{"compound": "orthorhombic GdPd₂Si", "space_group": "Pnma", "method": "r2SCAN", "electrons per atom (filled shells, Gd 5d)": 2.1, "band centre from the Fermi level (filled shells, Gd 5d) [eV]": -2.91, "electrons per atom (filled shells, Gd 4f)": 7.1, "band centre from the Fermi level (filled shells, Gd 4f) [eV]": -5.42, "electrons per atom (filled shells, Pd 4d)": 9.2, "band centre from the Fermi level (filled shells, Pd 4d) [eV]": -3.69}
{"compound": "tetragonal CuNi₂Sb", "space_group": "I4/mmm", "method": "r2SCAN", "electrons per atom (filled shells, Sb 5p)": 3.8, "band centre from the Fermi level (filled shells, Sb 5p) [eV]": -5.20}
{"compound": "β-O₈Te₂Tl₂U", "method": "r2SCAN+rVV10", "electrons per atom (filled shells, U 5f)": 2.5, "band centre from the valence band top (filled shells, U 5f) [eV]": -2.25, "electrons per atom (filled shells, Te 5s)": 1.3, "band centre from the valence band top (filled shells, Te 5s) [eV]": -8.27, "electrons per atom (filled shells, Te 5p)": 1.9, "band centre from the valence band top (filled shells, Te 5p) [eV]": -4.22}
{"compound": "hexagonal AlGaSc", "space_group": "P6₃/mmc", "method": "r2SCAN", "electrons per atom (filled shells, Al 3p)": 2.2, "band centre from the Fermi level (filled shells, Al 3p) [eV]": -3.67}
{"compound": "orthorhombic ordered Hg₀.₅Zn₀.₅Te", "space_group": "Pmc2₁", "method": "r2SCAN+rVV10", "electrons per atom (filled shells, Hg 5d)": 10, "band centre from the valence band top (filled shells, Hg 5d) [eV]": -7.05, "electrons per atom (filled shells, Zn 3d)": 10, "band centre from the valence band top (filled shells, Zn 3d) [eV]": -7.16, "electrons per atom (filled shells, Te 5s)": 1.9, "band centre from the valence band top (filled shells, Te 5s) [eV]": -11.36}
{"compound": "triclinic GeHTe", "space_group": "P1̄", "method": "r2SCAN+rVV10", "electrons per atom (filled shells, Ge 4s)": 1.7, "band centre from the valence band top (filled shells, Ge 4s) [eV]": -7.84, "electrons per atom (filled shells, Ge 4p)": 2.3, "electrons per atom (filled shells, H 1s)": 1.0, "band centre from the valence band top (filled shells, H 1s) [eV]": -6.53, "electrons per atom (filled shells, Te 5s)": 1.8}
{"compound": "triclinic C₂₀H₁₈I₄N₄O₂", "space_group": "P1̄", "method": "r2SCAN+rVV10", "electrons per atom (filled shells, N 2p)": 3.5, "band centre from the valence band top (filled shells, N 2p) [eV]": -4.85, "electrons per atom (filled shells, I 5p)": 4.8, "band centre from the valence band top (filled shells, I 5p) [eV]": -2.26}
{"compound": "orthorhombic Ca₄Ni", "space_group": "Ibam", "method": "r2SCAN", "electrons per atom (filled shells, Ni 3d)": 9.2, "band centre from the Fermi level (filled shells, Ni 3d) [eV]": -1.55}
{"compound": "monoclinic C₁₄H₁₀Br₂Cu₂N₄", "space_group": "P2₁/c", "method": "r2SCAN+rVV10", "electrons per atom (filled shells, H 1s)": 0.7, "band centre from the valence band top (filled shells, H 1s) [eV]": -7.21, "electrons per atom (filled shells, Br 4p)": 5.7, "band centre from the valence band top (filled shells, Br 4p) [eV]": -2.44}
{"compound": "tetragonal NbV₄W₅", "space_group": "P4/mmm", "method": "r2SCAN", "electrons per atom (filled shells, Nb 4d)": 4.3, "band centre from the Fermi level (filled shells, Nb 4d) [eV]": -2.28, "electrons per atom (filled shells, V 3d)": 3.9, "band centre from the Fermi level (filled shells, V 3d) [eV]": -1.59, "electrons per atom (filled shells, W 5d)": 5.0, "band centre from the Fermi level (filled shells, W 5d) [eV]": -2.15}
{"compound": "monoclinic LaO₈Rh₄", "space_group": "C2/m", "method": "r2SCAN", "electrons per atom (filled shells, La 5d)": 1.0, "band centre from the Fermi level (filled shells, La 5d) [eV]": -4.65, "electrons per atom (filled shells, La 4f)": 0.2, "band centre from the Fermi level (filled shells, La 4f) [eV]": -3.08, "electrons per atom (filled shells, Rh 4d)": 7.2, "band centre from the Fermi level (filled shells, Rh 4d) [eV]": -2.78}
{"compound": "monoclinic I₄KLiSr", "space_group": "P2₁/m", "method": "r2SCAN+rVV10", "electrons per atom (filled shells, K 3p)": 6.0, "band centre from the valence band top (filled shells, K 3p) [eV]": -13.02, "electrons per atom (filled shells, I 5p)": 5.7, "band centre from the valence band top (filled shells, I 5p) [eV]": -1.30}
{"compound": "KNaIrBr6", "space_group": "P312", "method": "r2SCAN+rVV10", "electrons per atom (filled shells, K 3p)": 6.0, "band centre from the Fermi level (filled shells, K 3p) [eV]": -12.58, "electrons per atom (filled shells, Ir 5d)": 7.3, "band centre from the Fermi level (filled shells, Ir 5d) [eV]": -2.79, "electrons per atom (filled shells, Br 4p)": 5.4, "band centre from the Fermi level (filled shells, Br 4p) [eV]": -2.03}
{"compound": "monoclinic GeLaOsSi", "space_group": "P2₁/m", "method": "r2SCAN", "electrons per atom (filled shells, La 5d)": 2.2, "band centre from the Fermi level (filled shells, La 5d) [eV]": -2.67, "electrons per atom (filled shells, La 4f)": 0.2, "band centre from the Fermi level (filled shells, La 4f) [eV]": -1.86, "electrons per atom (filled shells, Os 5d)": 7.2, "band centre from the Fermi level (filled shells, Os 5d) [eV]": -2.82}
{"compound": "orthorhombic Co₃InY₃", "space_group": "Cmcm", "method": "r2SCAN", "electrons per atom (filled shells, In 5p)": 2.5, "band centre from the Fermi level (filled shells, In 5p) [eV]": -2.39}
{"compound": "monoclinic GeLa₃Ni₃", "space_group": "C2/m", "method": "r2SCAN", "electrons per atom (filled shells, Ge 4s)": 1.4, "band centre from the Fermi level (filled shells, Ge 4s) [eV]": -8.78, "electrons per atom (filled shells, Ge 4p)": 2.9, "band centre from the Fermi level (filled shells, Ge 4p) [eV]": -2.85}